At the vdW-DF-C09 level, GaAl5PSb3As2 [Pm] (remark: doubtful: it includes the strain energy of another functional's geometry) shows an energy of mixing from GaAl5PAs5 and GaAl5PSb5 in the Pm structure of 26.10 meV/atom.